{"compound": "reaction MoHCp2* → MoCp2* + H* on Si-terminated Mo3Si(110)", "method": "r2SCAN+rVV10//rev-vdW-DF2", "remark": "this method puts whole depositions too far uphill", "Δ_rE for separately adsorbed species [eV]": 0.08}
{"compound": "the reaction TiF3* → TiF2* + F* on N/Ti-terminated TiN(100)", "method": "rev-vdW-DF2", "remark": "this method puts whole depositions too far uphill", "Δ_rE for separately adsorbed species [eV]": 0.53}
{"compound": "step with initial state cyclo[C(CC)CCCHCHCH]* and final state CCHCHCHC(C)CC* on Mo (321)", "method": "rev-vdW-DF2", "remark": "not checked against measurements", "Δ_rE for separately adsorbed species [eV]": 0.15}
{"compound": "CH2CHCH* + O* → CHCHCH* + OH* step on the (211) surface of Rh", "method": "optB88-vdW//rev-vdW-DF2", "remark": "not checked against measurements", "Δ_rE for separately adsorbed species [eV]": -0.34}
{"compound": "Cu(111) + 4.6 Br nm⁻² (terrace)", "system": "etch step *CuBr + *Br → CuBr2(g) (the Cu is an adatom, and takes Br from the terrace), simulation cell with a 0.88 nm² cross-section parallel to the surface", "method": "RPBE//r2SCAN+rVV10", "remark": "not checked against measurements; the open-shell product is less sure", "net reaction energy after product desorption [eV]": 1.08, "desorption energy (E_des) of the gas-phase product [eV]": 1.46, "E_des of the product from its lowest-energy adsorbed state found [eV]": 1.66}
{"compound": "clean Ru(0001) surface", "system": "reaction MoOF4 → MoF4* + O*, cell footprint 1.01 nm²", "method": "RPBE//r2SCAN+rVV10", "remark": "not checked against measurements; a structure isn't fully relaxed; its electronic state is in doubt", "energy change of reaction from isolated reactants to adsorbed products [eV]": -0.01}
{"compound": "amorphous WO3 surface bearing 4.1 OH groups per square nanometer, a model of the native oxide on W metal", "system": "reaction O-H* + MoCl5 → O-MoCl4* + HCl at a full inhibitor layer of (dimethylamino)trimethylsilane (bound by SiMe3(NMe2) + H* → SiC3H9* + C2H7N; 2.7 per nm²), less one molecule per cell,, cell footprint 1.46 nm²", "method": "HSE06-D3(BJ)//r2SCAN+rVV10", "remark": "not checked against measurements; a product has no bond to the surface, and might desorb; a surface atom is drawn up, over an unknown barrier; its electronic state is in doubt; may be too low, as electrons probably enter the slab's coarsely sampled conduction band; one patch of a glass that a learned potential made", "energy change of reaction from isolated reactants to adsorbed products [eV]": -0.53, "reaction energy to the fully separated products, referenced to the separated reactants [eV]": -0.20}
{"compound": "CH3CH(CH2)NCHCNCCH2* → CH3CH(CH2)NCHCNC* + CH2* step on the Ni-terminated (100) facet of δ-Ni2Si, indexed with b < a < c", "method": "rev-vdW-DF2", "remark": "not checked against measurements", "Δ_rE for separately adsorbed species [eV]": 0.44}
{"compound": "the reaction CH2CH* + O* → CH2C* + OH* on Ir(211)", "method": "RPBE//rev-vdW-DF2", "remark": "not checked against measurements", "Δ_rE for separately adsorbed species [eV]": 0.20}
{"compound": "conversion of surface-bound AlH3Cl and WO2Cl into surface-bound WHO2Cl and AlH2Cl on W(110)", "method": "r2SCAN+rVV10//rev-vdW-DF2", "remark": "this method puts whole depositions too far uphill", "Δ_rE for separately adsorbed species [eV]": 0.32}
{"compound": "the reaction MoO(OH)Br2* → MoOBr2* + OH* on Mo/N-terminated β-Mo2N(001)", "method": "r2SCAN+rVV10//rev-vdW-DF2", "remark": "this method puts whole depositions too far uphill", "Δ_rE for separately adsorbed species [eV]": 0.95}
{"compound": "a-SiO2 with an OH site density of 4.1 sites/nm²", "system": "reaction O-H* + Ru(tmm)(CO)3 → O-Ru(CO)3(tmm·H)* (Ru(tmm)(CO)3 = tricarbonyl(trimethylenemethane)ruthenium) at a full inhibitor layer of butyl(dimethylamino)dimethylsilane (bound by SiMe2(nBu)(NMe2) + H* → SiC6H15* + C2H7N; 2.1 per nm²), less one molecule per cell,, cell footprint 1.45 nm²", "method": "r2SCAN+rVV10", "remark": "not checked against measurements; one patch of a glass that a learned potential made; the slab has a lower form", "energy change of reaction from isolated reactants to adsorbed products [eV]": -0.64}
{"compound": "reaction Mo(OH)* → Mo* + OH* on Si-terminated tetragonal MoSi2(112)", "method": "RPBE//rev-vdW-DF2", "remark": "this method puts whole depositions too far uphill", "Δ_rE for separately adsorbed species [eV]": 0.18}
{"compound": "hydroxylated monoclinic HfO2(-111), with 2.3 terminal OH and 2.3 bridging OH per nm²", "system": "reaction Hf(NMe2)4 → HfC6H18N3* + C2H6N(H)* (in which the surface's O-H bond parts, with what it took from the surface in brackets; Hf(NMe2)4 = tetrakis(dimethylamido)hafnium), 1.31 nm² cell", "method": "HSE06-D3(BJ)//r2SCAN+rVV10", "remark": "not checked against measurements", "energy of the adsorbed products relative to the separated reactants, with surface annealing [eV]": -5.10}
{"compound": "dimer-reconstructed Si(100)-(2×1) surface with each dimer atom capped by one H", "system": "etch step (*Si)2(*SiH)SiH + H(g) → (*Si)(*SiH)SiH2 + *Si• (H• breaking the Si-Si back bond), simulation cell with a 1.18 nm² cross-section parallel to the surface", "method": "r2SCAN+rVV10", "remark": "not checked against measurements", "reaction energy relative to the separated reactants [eV]": -0.99}
{"compound": "reaction AlH2(N(CH3)2)* → AlH(N(CH3)2)* + H* on Al-terminated γ-TiAl(110)", "method": "rev-vdW-DF2", "remark": "this method puts whole depositions too far uphill", "Δ_rE for separately adsorbed species [eV]": -0.46}